Simulation summary

| Formula | Symmetry | System | Method | Remark | Result |
|---|---|---|---|---|---|
| amorphous oxide with a metal composition of In:Ga:Zn = 10:1:1 | - | O atom (bonded to 2 In and 1 Ga; to 3 In and 1 Ga without the defect; 1.68 Å from the defect) at interstitial H (charge -1; as a hydroxyl; nearest metals In at 2.4 Å, In at 2.5 Å, In at 2.7 Å, In at 2.9 Å and Ga at 3.2 Å) | r²SCAN | such values missed their lab check; a learned potential made the glass; it may ionize in a larger cell; metals trap two of the electrons, and in HSE06 such forms are almost never as stable as charge +1; includes a lasting rearrangement of the glass | nuclear quadrupole coupling constant C_Q of ¹⁷O 4.35 MHz; asymmetry parameter of the nuclear quadrupole interaction 0.45 |
| tetragonal MgZnSe2 | P-4m2 | Na(i) center, ordered compound, μi set to the pure elements | r2SCAN+rVV10 with HSE06 band edges | a lower state may be missing; not checked against measurements | defect formation enthalpy with the Fermi energy at midgap -0.40 eV; most stable charge state with the Fermi level at midgap 1 e |
| rhombohedral BaTiO3 | R3m | Nb(Ba) center | DD-RSH-CAM | - | E_ZPL (hole capture, initial charge +2) 3.02 eV; lattice relaxation energy for hole capture by the +2 charge state 1.23 eV; avg. phonon energy (h⁺ capture at q = +2) 61 meV; classical nonradiative hole-trapping barrier (defect charge +2 before capture) 0.66 eV; PL peak position for radiative hole capture by the +2 charge state 1.79 eV; emission FWHM at room temperature for hole capture in charge state +2 0.71 eV |
| GaN | - | Si(Ga)-Mn(Ga) complex, charge 0, spin 5/2, about Cs symmetry, nucleus: Ga with 4 N at 1.91 to 1.96 Å, 3.2 Å from the atom with the most spin, mean of 2 alike | HSE06 | the isotropic part lacks core polarization | Fermi contact term for ⁶⁹Ga 7.96 MHz; ⁶⁹Ga anisotropic hyperfine parameter b (A∥ = a + 2b) 0.58 MHz |
| subsurface interstitial O under the N-terminated ε-TaN(10-11) surface | - | the most weakly bound atom of an adsorbed layer of 4.8 O atoms/nm² (4 per cell), with the others left on the surface, most stable site up to 2.15 Å deep | rev-vdW-DF2 | this method missed its lab check on pure metals; metastable, as a structure with another adatom moved lies lower | energy relative to the adsorbed state O* 1.53 eV |
| amorphous HfO2 on an amorphous InGaZnO4 substrate | - | Hf atom (bonded to 6 O at 2.03 to 2.22 Å; bonded to the added O; 0.6 Å into the amorphous HfO2 from the interface) at interstitial O (charge -2; 1.1 Å into the amorphous InGaZnO4 from the interface) in a stack | r2SCAN ΔSCF on HSE06 geometries | atoms' shifts narrowly missed their lab check; one small model of the interface; includes a wider rearrangement of the stack; atoms move off their sites; the frozen core made Hf's shifts 21% too large in test molecules | hafnium 4f binding energy minus its average over the interior of the amorphous HfO2 lacking the defect -0.48 eV |
| beta-Ga2O3 | C2/m | Ca on Ga's site next to a vacancy of O, charge 0, spin 1/2, on the O site with 3 Ga at a mean 1.91 Å and the Ga site with 6 O at a mean 2.00 Å, about C1 symmetry, nucleus: O with 3 Ga at 1.85 to 1.97 Å, 1.85 Å from the atom with the most spin | PBEsol on HSE06 geometries | this charge is never the stable one | ¹⁷O hyperfine coupling (Axx + Ayy + Azz)/3 -56.1 MHz; anisotropic ¹⁷O hyperfine coupling constant b (A∥ = a + 2b) -10.1 MHz; nuclear quadrupole coupling constant of ¹⁷O 6.46 MHz; net spin within the atom's Voronoi cell 0.067 electrons |
| interstitial Y in amorphous Ta4N | - | largest interstitial voids as initial sites, relaxed, arithmetic mean over sites | RPBE on r2SCAN geometries | the same calculation in r2SCAN missed its lab check; a learned potential made the glass; single hops understate the barrier to diffusion | min Em (single hop) 2.62 eV; solution energy at the saddle point of the lowest-barrier hop, relative to bulk Y 3.92 eV |
| AlN | - | V(Al)-Y(Al) complex, charge -2, spin 1/2, about Cs symmetry, nucleus: N with 3 Al at 1.86 Å, with the most spin | DD-PBE0 on HSE06 geometries | - | isotropic part of the nitrogen-14 hyperfine tensor 25.1 MHz; nitrogen-14 anisotropic hyperfine parameter (A∥ − a)/2 36.5 MHz; ¹⁴N quadrupole coupling constant e²qQ/h 5.13 MHz; net spin within the atom's Voronoi cell 0.783 electrons |
| monoclinic ZrO2 | - | Se(O) center, O site with Zr coordination number 4 and average bond distance 2.21 Å, supercell moment 1 μB for charge +5, 0 μB for charge +4 | DD-r2SCAN + one-dimensional multiphonon theory with HSE06 coupling | it has rearranged away from the named sites; one charge is never the lowest (negative U); an unsure charge correction; the host also self-traps holes; the repulsion is overstated; such values missed their lab check badly, and real capture can be far faster | hole trapping cross-section at room temperature, direct multiphonon mechanism, trap charge +4 before capture 3.3e-23 cm² |
| amorphous oxide with a metal composition of In:Ga:Zn = 2:1:1 | - | In atom (neighbours O at 2.11, 2.18, 2.21, 2.22, 2.28 and 2.39 Å; nearest metal Zn at 3.06 Å; 5.0 Å from the defect) at an O vacancy (charge +1; the missing O was bonded to 2 In, 1 Ga and 1 Zn; nearest metals Ga at 2.2 Å, Zn at 2.2 Å, In at 2.4 Å, In at 2.7 Å and In at 3.2 Å) | r²SCAN | not checked against measurements; a learned potential made the glass; this method's Ga and In couplings were 30 to 70% too small in two measured radicals; the isotropic part lacks core polarization; this form is never the stable one in HSE06 | ¹¹⁵In Fermi contact hyperfine coupling 76.6 MHz; ¹¹⁵In hyperfine coupling tensor principal component (smallest in magnitude) 74.6 MHz; A_mid(¹¹⁵In) (hyperfine principal value of intermediate magnitude) 74.9 MHz; ¹¹⁵In A-tensor principal value (largest by absolute value) 80.3 MHz |
| ZnInGaO4 | R3m | interstitial Ti, in the growth that favours it most, with chemical potentials relative to the elements of -3.92 eV for Ti | r2SCAN with HSE06 band edges | a lower state may be missing; an unsure finite-size correction; the guest may have taken a host atom's site; not checked against measurements | charge-state +4 formation energy (EF at the VB maximum) -7.08 eV |
| Ge(110):Cl | - | reaction GeCl2(g) + Cl* → GeCl3* (insertion in a surface bond) at a surface Ge atom, lateral cell area of 1.36 nm² | transition-state theory on ωB97M-V//r2SCAN+rVV10 | not checked against measurements; includes the strain of a crowded layer | common logarithm of the barrier-crossing frequency per free site, in s⁻¹, from the gas at 1 Torr and 300 °C -7.9; common logarithm of the barrier-crossing frequency per free site, in s⁻¹, from the gas at 1 Torr and 400 °C -6.7; common logarithm of the barrier-crossing frequency per free site, in s⁻¹, from the gas at 1 Torr and 500 °C -5.7; log10[k(300 °C)/s⁻¹], starting from the adsorbed state -0.6; log10[k(400 °C)/s⁻¹], starting from the adsorbed state 1.2; log10[k(500 °C)/s⁻¹], starting from the adsorbed state 2.5 |
| Br2-induced oxidation in water of the Cd–Te linkage in a Cd(OH)(H2O)2–TeH cluster representing CdTe | - | 3 additional explicit water molecules, 1 M etchant, stepwise oxidation | ωB97M-V/SMD//B3LYP-D4 | this method missed its lab check; rough, as its top isn't a saddle; the metal has fewer neighbors than in many solids, so may react far more easily than its film; the metal may hold too few waters; ωB97M-V's barriers on metals are below measured ones | overall free-energy barrier ΔG‡ (25 °C, largest climb from the reactants or any earlier minimum) 11.8 kJ/mol; log10 of the per-bond transition state theory rate in s⁻¹ at 25 °C in 1 M etchant 10.7 |
| clean (001)-oriented monoclinic HfO2 surface | - | C atom (in C3H9Si; bonded to 3 H and Si; one of 3 alike) of reacted SiMe3(NHSiMe3) (split into C3H10NSi (on Hf) and C3H9Si (on O)), at a coverage of 0.95/nm² | r2SCAN ΔSCF on r2SCAN+rVV10 geometries | its lab check passed, but had no case like this; the surface is metastable, as it has a lower form; other products may be lower | C 1s BE (vs. E_vac of the adsorbate-free surface, one-point calibration to experiment) 289.53 eV |
| OH/H-terminated Si(100)-(2×1) (one of each per dimer, all OH on the same side of the dimer row) | - | Cl atom (in Cl2S, which has no bond to the surface; bonded to S; one of 2 alike) of reacted SOCl2 (split into Cl2S (with no bond to the surface) and O (on Si)), at a coverage of 0.85/nm² | r2SCAN on r2SCAN+rVV10 geometries | the surface is metastable, as it has a lower form; other products may be lower | net Bader charge of the chlorine atom in the ground state -0.25 e; initial-state Cl 2p3/2 CLS range over like atoms (max − min) 0.30 eV |
| an N dangling bond (backed by two Si) near the interface of Si3N4 on the polar faces of GaN | - | 2.7 Å into the amorphous Si3N4 from interface 1, the Ga face, (0001), of GaN against Si3N4 | HISS | one site in one model; the carrier is trapped on other atoms nearby; the same calculation in HSE06 missed its lab check | (+1/0) charge transition level above the VBM of GaN 1.09 eV; (0/-1) charge transition level above the VBM of GaN 1.50 eV |
| adsorbed CoCl2 on the silicon-terminated (111) surface of CoSi2 already bearing 5.4 CH3 per square nanometer | - | lateral cell area: 1.12 nm² | optB88-vdW//rev-vdW-DF2 | the same calculation in rev-vdW-DF2 missed its lab check on clean surfaces; the surface itself rearranges; the layer rearranges into a lower form than its reference | adsorption energy, with more negative values meaning stronger binding -3.88 eV; change in adsorption energy relative to the clean surface (positive = weaker binding) -0.51 eV |
| tetragonal Ti2CN | I4_1/amd | Pt diffusing by the vacancy mechanism, ordered alloy, substitutional on the Ti site, paired with a Ti vacancy | optB86b-vdW on r2SCAN geometries | not checked against measurements; activation energies built on it missed their lab check | 3D migration barrier 3.79 eV; highest saddle-point energy for solute jumps, relative to the most stable solute–vacancy pair 1.79 eV |
| alpha-quartz SiO2 | P3_221 | Cu(i)-Sn(Si) complex, charge 0, spin 1/2, about C1 symmetry, nucleus: Cu with 3 O at 1.97 to 2.05 Å, part of the defect, 3.0 Å from the atom with the most spin | PBEsol on HSE06 geometries | not checked against measurements; this charge is never the stable one | ⁶³Cu quadrupole coupling constant CQ -49.8 MHz |
| the aqueous oxidation of the Si-Si bond of SiH(OH)-SiH2 in the ring SiH(OH)(SiH2)5 (a cluster model of amorphous silicon) by H2O2 | - | 3 further explicit waters, etchant at 1 mol/L, multistep oxidation | r2SCAN-D4/SMD//B3LYP-D4 | this method missed its lab check | Gibbs free energy of association of the separated reactants into the reactant complex at 25 °C 13.7 kJ/mol; ΔG‡(TS1) relative to separated reactants (Si–O formation + 3 H transfers, 25 °C) 69.8 kJ/mol; Gibbs free energy of the intermediate (adduct) relative to the separated reactants at 25 °C 57.2 kJ/mol; ΔG‡ of TS2 measured from the separated reactants at 25 °C (Si–O formation with Si–Si and O–O scission and 2 H transfers) 53.3 kJ/mol; relative Gibbs energy of the post-reaction complex (25 °C, separated reactants as zero) -492.5 kJ/mol |
| a-In-Zn-O (cation ratio In:Zn = 1:5) | - | O atom (bonded to 4 Zn; 3.84 Å from the defect) at interstitial H (charge -1; as H on metal; nearest metals In at 1.8 Å, Zn at 2.7 Å, In at 2.8 Å, Zn at 2.9 Å and Zn at 2.9 Å) | LAK on r2SCAN geometries | such values missed their lab check; a learned potential made the glass; usually not the lowest form at this charge; includes a lasting rearrangement of the glass | nuclear quadrupole coupling constant C_Q of ¹⁷O 2.62 MHz |
| hexagonal La2O3 | P-3m1 | interstitial O next to interstitial O, charge -2, on the O site with 6 La at 2.73 Å, atom: O with 1 O at 1.46 Å and 4 La at 2.46 to 3.19 Å, part of the defect | PBEsol ΔSCF on r2SCAN geometries | such values missed their lab check | ΔEB(O 1s) relative to the perfect-crystal O site average 2.39 eV |
| hexagonal MoSi2 | P6_222 | C40 type | RPBE | treated as a metal, though r2SCAN gives it a small gap | lattice parameter a 4.630 Å; lattice constant c 6.634 Å |
| a-In-Zn-O (cation ratio In:Zn = 1:1) | - | O atom (neighbours Zn at 1.90 Å (which has 4 O), Zn at 1.97 Å (4 O), Zn at 2.01 Å (4 O), In at 2.07 Å (5 O); 2.3 Å from the defect) at an O vacancy (charge +2; the missing O was bonded to 2 In and 2 Zn; nearest metals In at 2.2 Å, Zn at 2.3 Å, Zn at 2.5 Å, In at 2.7 Å and Zn at 2.9 Å), broadening of 1 eV, energy axis shifted so the ZnO peak matches experiment | r2SCAN with a full core hole | such values missed their lab check; a learned potential made the glass; includes a lasting rearrangement of the glass | O K-edge absorption threshold (taken at a cross-section of 0.25 Mb) 531.98 eV; centroid energy of the O K-edge absorption spectrum between 528 and 548 eV 538.80 eV; O K-edge NEXAFS peak position (1st of 3) 536.5 eV; O K-edge NEXAFS peak energy (2nd peak out of 3) 540.4 eV; energy position of peak 3 of 3 in the O K-edge absorption spectrum 546.4 eV |
| the aqueous cleavage of the Si-Si bond of Si(SiH3)(OH)2-SiH3 (a cluster model of silicon) by water (helped by HF) | - | 3 further explicit waters, etchant at 1 mol/L, direct path with no adduct | ωB97M-V/SMD//B3LYP-D4 | this method missed its lab check | Gibbs free energy of association of the separated reactants into the reactant complex at 25 °C 19.6 kJ/mol |
| Gd impurity replacing Hf at the 180° DW on (110) in the polar o-phase (Pca2_1) of HfO2 | - | tetragonal order reversed, polar layers in registry, q = -1 e, defect site (0, 0, 0) referred to the non-polar parent cell, 1 defect / 73 Å² of wall, O-through-cation-plane wall motion | PBEsol on r2SCAN+rVV10 geometries | not checked against measurements; depends on the cell's width; uncorrected for its images' field, which can attract the wall | highest overall energy barrier for domain-wall motion past the defect in the easier direction 0.342 eV; highest overall energy barrier for domain-wall motion past the defect in the harder direction 0.393 eV |
| fluorinated monoclinic ZrO2(-111), with 18.0 F per nm² | - | reaction Zr(OH)3* + F* + H2O(g) → Zr(OH)4* + HF(g) at a top Zr atom (originally bonded to 6 F; already out on the surface, 6.4 Å from its lattice site), in a rebuilt form of the surface, 1.33 nm² cell | rev-vdW-DF2//r2SCAN+rVV10 | not checked against measurements; a state may be metastable; includes a rearrangement of the surface; the surface has many rebuilt forms, and lower ones may exist; the surface is metastable, as it has a lower form | reaction energy of ligand uptake 0.04 eV |
| the reaction Ru(EtCp)(dmpd)* → Ru(cyclo[C(CH2CH3)CCHCHCH])(dmpd)* + H* on Ru(10-15) precovered with 1.2 dmpd per nm² | - | 1.69 nm² cell, dmpd: 2,4-dimethylpentadienyl | harmonic transition-state theory on RPBE//rev-vdW-DF2 | may be too fast, as any rise to the separated fragments isn't counted | common logarithm of the reaction probability per surface collision from the gas phase at 300 °C, layer blocking not included -24.2 |
| Mo | Im-3m | ordered alloy with Ti substituting for 1 of 16 Mo atoms, neutral Mo15Ti supercell, space group Pm-3m, uniaxial tension along [100], transverse stresses relaxed | r²SCAN | - | true stress at 15% elongation 31.4 GPa; true stress at 17.5% elongation 30.7 GPa |
| amorphous oxide with a metal composition of In:Ga:Zn = 2:1:2 | - | hydroxyl's O at interstitial H (charge -1; with two electrons trapped on metals) | r²SCAN | such values missed their lab check; a learned potential made the glass; most sites may ionize in a larger cell; some sites aren't minima in HSE06; most sites include a lasting rearrangement of the glass; most sites are probably less stable than at charge +1 | average magnitude of C_Q = e²qQ/h for ¹⁷O over the 7 sites with a bonding environment of 2 In and 1 Zn 4.97 MHz; average magnitude of C_Q = e²qQ/h for ¹⁷O over the 6 sites with a bonding environment of 1 In and 2 Zn 5.85 MHz |
| 4H-SiC | P6_3mc | Si(C)-S(C) complex, 4H polytype, charge +2, C1 symmetry, local vibrational mode: the 3rd highest of 3, mainly a stretch of Si-Si, in a phonon gap | RPBE at r2SCAN's lattice | its lab check passed, but had no case like this | ω_harm 638 cm-1 |